Relaxed structures from a DFT study of interstitial F at the 1/2⟨111⟩ edge dislocation in W (Im-3m)

They can include metastable forms and reference structures, such as a clean host or a free molecule. Learned potentials proposed many of the starting structures, and made any amorphous part.

The defect in the dipole's cell (FW609), relaxed in PBEsol with the first 430 atoms held:
610
Lattice="39.8148 0 0 0.4843 31.2347 -2.5757 0 0 7.7272" pbc="T T T"
W 19.298 15.622 -1.289
W 0.711 15.689 -1.291
W 3.355 15.82 -1.294
W 16.659 15.759 -1.286
W 6.01 15.929 -1.294
W 14.012 15.882 -1.284
W 8.679 15.984 -1.291
W 11.351 15.967 -1.287
W 0.592 20.234 -1.29
W 3.272 20.339 -1.292
W 16.762 20.297 -1.286
W 5.967 20.417 -1.292
W 11.377 20.444 -1.288
W 14.076 20.389 -1.286
W 8.672 20.455 -1.29
W 0.388 24.712 -1.285
W 3.152 24.807 -1.289
W 16.925 24.777 -1.291
W 5.909 24.88 -1.291
W 8.663 24.918 -1.29
W 11.415 24.911 -1.289
W 14.168 24.861 -1.289
W 40.011 29.091 -1.287
W 3.028 29.21 -1.289
W 17.08 29.177 -1.29
W 5.849 29.31 -1.29
W 14.257 29.289 -1.29
W 8.653 29.368 -1.291
W 11.45 29.361 -1.29
W 5.374 9.097 -0.057
W 7.901 9.272 -0.063
W 0.574 0.068 -0.001
W 17.627 0.074 -0.002
W 3.426 0.197 -0.001
W 14.772 0.211 -0.003
W 6.273 0.311 -0.003
W 11.928 0.324 0
W 9.102 0.365 -0.002
W 26.237 4.12 -0.001
W 31.789 4.123 0.001
W 23.455 4.192 0
W 34.573 4.195 0
W 20.657 4.295 0.002
W 37.372 4.295 -0.003
W 0.37 4.408 -0.006
W 17.84 4.415 0.005
W 3.21 4.536 -0.01
W 14.991 4.553 0.006
W 6.105 4.687 -0.01
W 12.079 4.715 -0.001
W 9.093 4.819 0
W 23.569 8.638 -0.002
W 26.292 8.576 -0.002
W 29.019 8.553 -0.001
W 31.748 8.574 0.001
W 34.474 8.634 0.002
W 20.855 8.729 0.001
W 37.193 8.722 -0.002
W 18.154 8.838 0.008
W 39.901 8.827 -0.008
W 2.76 8.949 -0.023
W 15.489 8.968 0.026
W 10.375 9.293 0.041
W 29.024 13.022 -0.001
W 31.713 13.048 0.002
W 23.664 13.137 -0.005
W 26.338 13.055 -0.004
W 34.39 13.124 0.003
W 37.052 13.234 0.002
W 21.007 13.252 -0.003
W 18.364 13.384 -0.001
W 39.701 13.363 0
W 2.523 13.502 -0.004
W 15.731 13.528 0.002
W 5.157 13.643 -0.005
W 7.801 13.742 -0.004
W 13.098 13.666 0.002
W 10.452 13.753 0
W 18.472 17.949 0.001
W 39.592 17.923 -0.003
W 2.43 18.047 -0.005
W 5.097 18.148 -0.005
W 15.82 18.071 0.002
W 7.779 18.21 -0.003
W 10.468 18.217 0
W 13.151 18.166 0.002
W 2.308 22.552 -0.002
W 5.031 22.632 -0.004
W 15.933 22.578 -0.001
W 7.758 22.681 -0.003
W 10.486 22.687 -0.001
W 13.212 22.651 0
W 2.158 26.983 0
W 16.072 27.02 -0.002
W 4.952 27.076 -0.002
W 7.733 27.134 -0.003
W 10.508 27.145 -0.002
W 13.285 27.104 -0.001
W 38.972 31.217 -0.001
W 12.895 9.13 0.063
W 7.845 6.914 1.249
W 36.509 2.071 1.286
W 19.623 2.152 1.289
W 39.346 2.193 1.285
W 2.385 2.325 1.284
W 16.77 2.29 1.288
W 13.895 2.44 1.286
W 5.261 2.468 1.286
W 8.141 2.579 1.282
W 11.014 2.568 1.288
W 28.098 6.325 1.287
W 30.85 6.332 1.288
W 22.591 6.436 1.289
W 25.346 6.362 1.287
W 33.605 6.383 1.288
W 19.829 6.534 1.292
W 36.365 6.465 1.286
W 17.058 6.646 1.3
W 39.13 6.564 1.281
W 2.091 6.674 1.271
W 4.908 6.789 1.259
W 14.248 6.765 1.31
W 11.331 6.902 1.325
W 25.418 10.831 1.284
W 28.12 10.79 1.286
W 30.826 10.796 1.288
W 33.528 10.847 1.29
W 22.728 10.913 1.284
W 36.219 10.936 1.29
W 20.054 11.022 1.287
W 38.894 11.047 1.287
W 17.401 11.149 1.293
W 1.731 11.175 1.279
W 4.355 11.326 1.27
W 14.775 11.3 1.302
W 6.958 11.479 1.267
W 9.565 11.543 1.288
W 12.173 11.461 1.306
W 22.818 15.442 1.283
W 36.124 15.464 1.291
W 20.178 15.576 1.285
W 38.766 15.598 1.287
W 1.592 15.734 1.284
W 17.539 15.714 1.289
W 14.896 15.844 1.292
W 4.239 15.86 1.281
W 12.24 15.945 1.29
W 6.899 15.955 1.283
W 9.57 15.986 1.287
W 1.483 20.271 1.284
W 17.653 20.261 1.288
W 4.169 20.369 1.283
W 6.868 20.435 1.285
W 12.278 20.431 1.289
W 14.973 20.361 1.29
W 9.574 20.457 1.287
W 1.309 24.746 1.289
W 17.845 24.745 1.283
W 4.072 24.835 1.286
W 15.086 24.836 1.286
W 6.828 24.898 1.285
W 9.58 24.921 1.286
W 12.332 24.899 1.287
W 1.141 29.131 1.288
W 18.025 29.135 1.285
W 3.97 29.246 1.286
W 6.786 29.336 1.285
W 12.383 29.343 1.285
W 15.196 29.255 1.286
W 9.586 29.374 1.285
W 3.644 8.994 2.544
W 6.228 9.16 2.504
W 8.746 9.3 2.54
W 18.579 0.028 2.575
W 1.525 0.112 2.575
W 4.377 0.238 2.574
W 15.724 0.166 2.573
W 7.218 0.338 2.571
W 12.874 0.291 2.574
W 10.042 0.362 2.574
W 27.163 4.106 2.575
W 29.937 4.099 2.576
W 32.716 4.143 2.576
W 24.384 4.164 2.575
W 35.505 4.226 2.575
W 21.591 4.258 2.577
W 38.308 4.331 2.572
W 1.313 4.449 2.568
W 18.781 4.373 2.579
W 15.946 4.505 2.583
W 4.167 4.583 2.566
W 7.089 4.737 2.574
W 13.058 4.661 2.581
W 10.076 4.81 2.566
W 24.476 8.614 2.573
W 27.2 8.563 2.574
W 29.928 8.555 2.576
W 32.656 8.59 2.577
W 21.758 8.696 2.575
W 35.381 8.661 2.577
W 19.052 8.8 2.581
W 38.098 8.755 2.572
W 0.982 8.865 2.564
W 16.375 8.921 2.593
W 13.754 9.07 2.625
W 11.222 9.255 2.642
W 27.232 13.038 2.573
W 29.921 13.024 2.576
W 24.554 13.105 2.571
W 32.607 13.068 2.578
W 21.891 13.211 2.572
W 35.28 13.158 2.579
W 19.244 13.339 2.574
W 37.936 13.276 2.577
W 0.766 13.408 2.574
W 16.608 13.479 2.577
W 3.401 13.55 2.571
W 13.976 13.623 2.578
W 6.037 13.683 2.571
W 11.336 13.732 2.577
W 8.685 13.758 2.573
W 37.831 17.834 2.575
W 19.353 17.905 2.576
W 0.66 17.966 2.572
W 16.705 18.033 2.577
W 3.317 18.084 2.57
W 14.043 18.138 2.578
W 5.99 18.174 2.571
W 8.675 18.219 2.573
W 11.364 18.205 2.576
W 0.498 22.487 2.577
W 16.838 22.548 2.574
W 3.215 22.581 2.572
W 14.12 22.63 2.576
W 5.939 22.653 2.572
W 8.667 22.688 2.573
W 11.395 22.68 2.575
W 40.102 26.911 2.577
W 3.09 27.016 2.574
W 17.005 26.986 2.572
W 5.88 27.1 2.573
W 8.658 27.144 2.573
W 11.433 27.137 2.574
W 14.212 27.08 2.574
W 20.015 31.216 2.575
W 3.022 6.712 3.841
W 5.87 6.835 3.829
W 5.223 11.382 3.842
W 7.826 11.514 3.846
W 20.57 2.109 3.864
W 37.454 2.111 3.861
W 0.48 2.236 3.86
W 17.724 2.243 3.864
W 3.342 2.372 3.86
W 14.856 2.39 3.862
W 6.223 2.512 3.862
W 11.973 2.532 3.86
W 9.099 2.584 3.859
W 26.263 6.345 3.862
W 29.015 6.322 3.863
W 31.768 6.345 3.864
W 23.51 6.408 3.863
W 34.524 6.407 3.863
W 20.75 6.499 3.866
W 37.286 6.497 3.86
W 0.238 6.599 3.854
W 17.984 6.607 3.872
W 15.193 6.724 3.884
W 8.96 6.919 3.85
W 12.319 6.864 3.899
W 26.318 10.813 3.861
W 29.022 10.786 3.862
W 31.728 10.808 3.864
W 23.624 10.882 3.859
W 34.427 10.874 3.866
W 20.943 10.983 3.861
W 37.113 10.971 3.865
W 18.283 11.105 3.866
W 39.78 11.088 3.86
W 2.609 11.222 3.852
W 15.648 11.246 3.874
W 13.041 11.413 3.883
W 10.437 11.53 3.874
W 21.058 15.53 3.86
W 37.005 15.508 3.865
W 39.646 15.643 3.862
W 18.419 15.668 3.863
W 2.473 15.778 3.858
W 15.778 15.802 3.867
W 5.124 15.897 3.857
W 13.127 15.916 3.867
W 7.788 15.974 3.86
W 10.46 15.981 3.864
W 18.542 20.222 3.863
W 39.518 20.195 3.863
W 2.377 20.306 3.859
W 15.868 20.331 3.865
W 5.068 20.395 3.859
W 7.77 20.447 3.861
W 13.178 20.412 3.865
W 10.476 20.453 3.863
W 2.231 24.778 3.863
W 16.005 24.808 3.861
W 4.99 24.859 3.861
W 7.746 24.911 3.861
W 10.498 24.919 3.862
W 13.25 24.882 3.862
W 39.063 29.049 3.864
W 18.971 29.092 3.86
W 2.086 29.171 3.863
W 16.137 29.217 3.861
W 4.91 29.28 3.861
W 13.319 29.319 3.861
W 7.72 29.356 3.861
W 10.518 29.371 3.861
W 16.676 0.12 5.149
W 5.325 0.277 5.149
W 13.822 0.253 5.149
W 8.161 0.356 5.148
W 36.438 4.259 5.149
W 39.246 4.369 5.146
W 2.259 4.491 5.142
W 5.133 4.634 5.141
W 11.078 4.768 5.137
W 25.384 8.593 5.149
W 39.001 8.79 5.146
W 1.873 8.905 5.135
W 4.513 9.043 5.108
W 7.064 9.223 5.073
W 28.128 13.027 5.149
W 25.445 13.078 5.147
W 22.777 13.173 5.147
W 20.125 13.295 5.148
W 1.645 13.455 5.149
W 4.278 13.598 5.146
W 6.918 13.717 5.147
W 38.711 17.879 5.149
W 1.544 18.008 5.147
W 4.206 18.118 5.146
W 6.884 18.195 5.147
W 17.742 22.515 5.148
W 4.122 22.608 5.147
W 6.848 22.669 5.148
W 17.939 26.949 5.147
W 6.806 27.119 5.148
W 9.583 27.148 5.149
W 15.141 27.052 5.149
W 39.438 0.025 5.15
W 2.475 0.155 5.151
W 10.984 0.347 5.151
W 25.311 4.14 5.151
W 30.863 4.108 5.152
W 22.524 4.224 5.152
W 33.644 4.167 5.151
W 19.72 4.334 5.154
W 16.896 4.459 5.158
W 14.028 4.606 5.156
W 8.095 4.783 5.159
W 28.11 8.556 5.15
W 30.838 8.562 5.152
W 33.565 8.611 5.153
W 22.663 8.666 5.15
W 36.287 8.69 5.151
W 19.952 8.763 5.154
W 17.263 8.878 5.163
W 14.616 9.017 5.187
W 12.057 9.2 5.225
W 9.556 9.3 5.156
W 30.817 13.033 5.152
W 33.499 13.094 5.154
W 36.167 13.195 5.154
W 38.819 13.319 5.152
W 17.486 13.431 5.151
W 14.854 13.577 5.154
W 12.218 13.703 5.154
W 9.568 13.762 5.15
W 20.233 17.86 5.15
W 17.589 17.992 5.153
W 14.932 18.106 5.154
W 9.572 18.221 5.15
W 12.259 18.189 5.153
W 1.403 22.52 5.151
W 15.027 22.606 5.151
W 9.577 22.69 5.15
W 12.304 22.668 5.151
W 1.223 26.947 5.152
W 4.022 27.047 5.15
W 12.358 27.123 5.15
W 38.021 31.173 5.15
W 35.567 2.032 6.438
W 21.515 2.067 6.44
W 18.675 2.197 6.44
W 38.399 2.151 6.436
W 1.431 2.28 6.436
W 15.814 2.339 6.439
W 4.301 2.42 6.437
W 12.933 2.49 6.436
W 7.182 2.55 6.436
W 10.057 2.582 6.439
W 27.181 6.332 6.438
W 29.933 6.325 6.439
W 24.428 6.383 6.439
W 32.686 6.362 6.44
W 35.444 6.435 6.438
W 21.671 6.467 6.441
W 38.208 6.53 6.435
W 1.163 6.636 6.426
W 18.907 6.569 6.446
W 3.961 6.749 6.413
W 6.849 6.882 6.393
W 27.219 10.799 6.437
W 29.924 10.788 6.439
W 32.629 10.825 6.441
W 21.835 10.947 6.436
W 24.52 10.855 6.435
W 35.324 10.903 6.442
W 38.005 11.008 6.439
W 0.849 11.131 6.433
W 19.167 11.063 6.44
W 16.523 11.196 6.447
W 3.483 11.273 6.424
W 6.089 11.435 6.417
W 8.694 11.537 6.429
W 21.938 15.485 6.435
W 37.886 15.553 6.44
W 16.128 6.685 6.456
W 13.293 6.811 6.466
W 10.273 6.922 6.451
W 13.906 11.357 6.457
W 11.304 11.501 6.455
W 29.916 19.684 -1.277
W 27.303 19.75 -1.299
W 32.527 19.788 -1.274
W 24.696 19.899 -1.295
W 22.074 20.048 -1.29
W 35.13 19.959 -1.282
W 37.757 20.107 -1.286
W 19.429 20.179 -1.288
W 25.213 24.441 -1.306
W 34.661 24.487 -1.269
W 22.43 24.56 -1.301
W 37.447 24.606 -1.279
W 19.678 24.673 -1.294
W 28.53 28.652 -1.297
W 31.42 28.676 -1.281
W 25.632 28.778 -1.289
W 34.294 28.82 -1.288
W 22.758 28.921 -1.289
W 37.164 28.965 -1.288
W 19.911 29.052 -1.291
W 27.926 24.262 -1.191
W 31.867 24.318 -1.237
W 29.013 4.095 0
W 26.38 17.543 0
W 29.029 17.48 -0.001
W 31.683 17.515 0.004
W 34.324 17.634 0.001
W 23.744 17.671 -0.003
W 21.112 17.813 0
W 36.956 17.782 0
W 29.09 21.945 -0.025
W 31.578 21.992 0.049
W 26.558 22.064 -0.031
W 23.977 22.232 -0.018
W 34.118 22.179 0.027
W 36.742 22.333 0.009
W 21.327 22.363 -0.007
W 39.418 22.45 0.003
W 18.64 22.477 -0.003
W 30.477 26.401 -0.014
W 27.42 26.511 0.006
W 33.475 26.608 0.013
W 24.513 26.664 -0.008
W 21.674 26.795 -0.007
W 36.344 26.753 0.005
W 18.868 26.912 -0.005
W 39.168 26.875 0.002
W 27.603 30.905 -0.002
W 30.43 30.875 -0.004
W 24.762 31.005 0.001
W 33.267 30.959 0
W 21.912 31.132 0
W 36.118 31.087 -0.002
W 25.274 1.93 1.287
W 28.078 1.873 1.288
W 30.874 1.883 1.288
W 22.455 2.033 1.289
W 33.682 1.96 1.287
W 25.469 15.33 1.283
W 28.135 15.262 1.286
W 30.807 15.266 1.289
W 33.474 15.341 1.292
W 28.169 19.72 1.28
W 30.786 19.717 1.298
W 25.562 19.84 1.276
W 33.395 19.836 1.299
W 22.95 20 1.283
W 36.004 20.01 1.292
W 20.313 20.137 1.287
W 38.639 20.151 1.287
W 29.241 24.325 1.279
W 26.149 24.395 1.289
W 32.78 24.377 1.301
W 23.355 24.523 1.271
W 35.599 24.527 1.3
W 20.592 24.636 1.281
W 38.366 24.644 1.293
W 26.592 28.737 1.289
W 29.481 28.653 1.28
W 32.361 28.717 1.285
W 23.711 28.876 1.286
W 35.255 28.872 1.287
W 20.857 29.009 1.285
W 38.116 29.008 1.289
W 27.405 22 2.526
W 31.493 26.466 2.544
W 27.263 17.512 2.573
W 29.916 17.48 2.576
W 32.566 17.546 2.577
W 24.622 17.624 2.574
W 35.202 17.682 2.579
W 21.991 17.767 2.575
W 29.897 21.955 2.595
W 32.418 22.043 2.615
W 24.846 22.177 2.55
W 34.987 22.233 2.595
W 22.216 22.323 2.565
W 19.54 22.44 2.571
W 37.632 22.375 2.582
W 28.433 26.486 2.561
W 25.47 26.625 2.567
W 34.442 26.661 2.578
W 22.615 26.752 2.568
W 37.291 26.795 2.58
W 19.803 26.873 2.571
W 28.551 30.883 2.573
W 31.375 30.901 2.573
W 25.71 30.966 2.578
W 34.213 30.999 2.574
W 22.862 31.088 2.577
W 37.069 31.131 2.574
W 26.425 19.782 3.847
W 31.076 24.197 3.795
W 27.043 24.308 3.765
W 24.283 24.485 3.847
W 26.212 1.903 3.863
W 29.011 1.869 3.863
W 31.807 1.902 3.863
W 23.396 1.995 3.864
W 34.622 1.994 3.863
W 26.356 15.3 3.86
W 29.026 15.254 3.862
W 31.698 15.283 3.866
W 23.701 15.402 3.859
W 34.359 15.376 3.868
W 29.04 19.688 3.853
W 31.654 19.748 3.876
W 34.259 19.9 3.875
W 23.822 19.951 3.857
W 21.195 20.094 3.862
W 36.877 20.061 3.867
W 33.766 24.437 3.879
W 21.512 24.599 3.854
W 36.529 24.568 3.877
W 18.759 24.709 3.859
W 39.287 24.679 3.868
W 27.55 28.695 3.861
W 30.442 28.654 3.866
W 24.671 28.828 3.866
W 33.328 28.762 3.861
W 36.21 28.918 3.864
W 21.807 28.965 3.862
F 29.108 24.446 4.747
W 28.145 17.488 5.15
W 28.217 21.887 5.136
W 25.703 22.122 5.118
W 23.099 22.278 5.138
W 20.435 22.401 5.146
W 26.459 26.559 5.133
W 23.562 26.71 5.142
W 20.738 26.835 5.146
W 29.491 30.875 5.149
W 35.165 31.042 5.149
W 28.088 4.098 5.151
W 30.8 17.489 5.154
W 25.502 17.583 5.151
W 33.445 17.589 5.153
W 22.868 17.719 5.15
W 36.079 17.732 5.153
W 30.733 21.912 5.183
W 33.254 22.127 5.187
W 35.859 22.286 5.166
W 38.521 22.413 5.157
W 29.554 26.5 5.176
W 32.503 26.543 5.152
W 35.395 26.709 5.16
W 38.23 26.838 5.156
W 26.661 30.929 5.153
W 32.315 30.921 5.151
W 23.811 31.046 5.153
W 20.961 31.176 5.152
W 27.146 1.885 6.439
W 29.942 1.873 6.439
W 32.745 1.93 6.44
W 24.336 1.962 6.44
W 27.245 15.277 6.436
W 29.917 15.256 6.44
W 32.588 15.307 6.442
W 24.584 15.363 6.435
W 35.243 15.417 6.443
